Computed values

Calculations on Co3Fe2Ga [P-3m1] with DFT (r2SCAN) yield an unscreened plasma frequency of 5.38 eV, a r.m.s. Fermi speed of 8.06 ×10⁵ m/s, a ρ_0 × λ of 15.0 ×10⁻¹⁶ Ω m², an ω_p,min of 4.85 eV, a maximum plasma frequency of 5.62 eV and a figure of merit ρλ along the optimal transport axis of 13.8 ×10⁻¹⁶ Ω m².